According to HSE06, Ni2AgIn (P4/mmm) (remark: doubtful) has a Fermi velocity averaged over the Fermi surface of 5.730 10⁵ m/s. According to rVV10, InAlSe2Te (Cm) has an average volume per atom of 27 Å³ per atom. At the LDA level, the magnesium indium oxide Mg3In2O6 (R3m) shows an effective mass of electrons of 0.27 m_0. According to PBEsol, the beryllium zinc cadmium selenide BeZn2CdSe4 (P-42m) has a hole eff. mass (directional harmonic avg.) of 0.262 m_0, a Hill shear modulus of 27.55 GPa, a VRH-averaged elastic modulus E of 72.32 GPa, an ω_max(Γ) of the simulation cell of 448.6 cm-1, an excess enthalpy over a mechanical mixture of P-43m BeZn3Se4 and P-43m BeCd3Se4 of 13.58 meV atom⁻¹ and a Poisson's ratio ν_H in the Hill approximation of 0.312. According to optB88-vdW, the W-Mo compound W3Mo5 (Im-3m) has an average DOS within approximately ±0.2 eV of the Fermi level of 0.570 states/eV per atom. At the r2SCAN+D4 level, 3R β-CuCNS (R3m) shows a static dielectric constant ε_0 of 5. At the r2SCAN level, the Nb-Ta-V compound NbTaV (Imma) shows an E_form of 0.1 eV/atom. According to HSE12, the rubidium aluminum hydride Rb2AlH5 (P4/mmm) (on the lattice of Cs2AlH5) has a lowest q = 0 optical phonon frequency ν_opt (minus sign if imaginary) of -48.38 cm-1. According to r2SCAN, the Pt-Pd compound PtPd3 (I4/mmm) has a 300 K lattice-scattering resistivity in the basal plane of 12.67 μΩ·cm, a c-axis ρ_e-ph at 300 K of 14.91 μΩ·cm, an electron-phonon coupling constant λ of 0.473 and an electronic mean free path ℓ at 300 K of 5.465 nm. At the PBEsol level, the Mg-In-Sn compound Mg6InSn (P4/mmm) shows a C33 of 78.91 GPa, a C44 of 17.43 GPa, a Poisson's ratio ν_H in the Hill approximation of 0.295, a longitudinal wave velocity of the polycrystalline aggregate of 4.486 km/s, a transverse sound velocity v_t of the polycrystalline aggregate of 2.420 km/s and a θ_D from the mean sound velocity of 286.8 K. At the LDA level, MgHg5S2Te4 (P3m1) (remark: doubtful: it includes the strain energy of another functional's geometry) shows an E_form of -0.3 eV/atom. At the HSE06 level, the Mn-Fe-Sn compound Mn2FeSn (F-43m) shows a lowest q = 0 optical phonon frequency ν_opt (minus sign if imaginary) of 121.1 cm-1. According to r2SCAN, the Sr-Mg-Au compound SrMgAu2 (P4/mmm) (on the lattice of CaMgAu2) (remark: doubtful) has a Fermi velocity averaged over the Fermi surface of 7.124 10⁵ m/s. According to HISS, YZnPO (R-3m) (+2.25% shear strain between [1-100] and [11-20]) has a calculated bandgap energy of 2.2 eV. According to r2SCAN, the zirconium tantalum titanium silicide ZrTaTi2Si4 (Pm) has a resistivity ρ at 300 K of 34 μΩ·cm. According to DD-r2SCANH, the copper aluminum telluride CuAlTe2 (Pm) (at 0.5 GPa) has a calculated direct band gap of 1.727 eV. As measured, CuAlTe2 (I-42d) at ambient pressure has a band gap of 2.06 eV. According to HSE06, the titanium vanadium nitride TiV2N (P4/nmm) (remark: without LO-TO splitting) has an ω_max(Γ) of 644 cm-1. At the PBEsol level, Ga3AlSb2P2 (Cmm2) shows a bulk elastic modulus of 65 GPa. At the PBEsol level, the Cr-Au compound CrAu3 (Pm-3m) shows a net magnetic moment μ of 1.1 μ_B/atom. According to WC, the titanium tantalum nitride TiTa2N (P4/nmm) (on the lattice of TiV2N) has an average DOS within approximately ±0.2 eV of the Fermi level of 0.497 states/eV per atom. According to PET-OMat-S (machine-learned potential), the strontium lithium arsenide SrLiAs (P6_3/mmc) has a bulk elastic modulus of 39 GPa. At the WC level, Ti2PtNiCu2Al2 (P-4m2) (remark: doubtful: it includes the strain energy of another functional's geometry) shows an E_form of -0.6 eV/atom. According to MACE-MPA-0 (machine-learned potential), the Mn-Co-Sn compound Mn2CoSn (F-43m) (+2.4% uniaxial strain along [111]) has a lowest q = 0 optical phonon frequency ν_opt (minus sign if imaginary) of 135.3 cm-1. At the PBEsol level, CaY4Se7 (Cm) shows a transverse sound velocity v_t of the polycrystalline aggregate of 2.427 km/s and a θ_D from the mean sound velocity of 274.7 K. At the SCAN+rVV10 level, HfSn2S2Se4 (P3m1) (remark: doubtful: it includes the strain energy of another functional's geometry) shows an E_form of -0.8 eV/atom. According to r2SCAN0, CdAl4As4S (R3m) (+1% biaxial strain in the (10-10) plane) has a calculated direct band gap of 3.161 eV. At the rVV10 level, NiSi2 (P4/mmm) shows a lowest q = 0 optical phonon frequency ν_opt (minus sign if imaginary) of 177.0 cm-1. According to HSE06, the scandium aluminum nitride ScAlN2 (P2/m) has a calculated bandgap energy of 1.9 eV. According to PBEsol, GaB3P4 (Cm) has an E_form of -0.2 eV/atom. According to PET-OMAD-S (machine-learned potential), GeSi5 (Cmc2_1) (remark: without LO-TO splitting) has an ω_max(Γ) of 510 cm-1. According to optB88-vdW, the Cu-Zn compound Cu3Zn (P-6m2) has a calculated bandgap energy of 0.0 eV. At the rev-vdW-DF2 level, AlGeTe (R-3m) shows a calculated bandgap energy of 0.3 eV.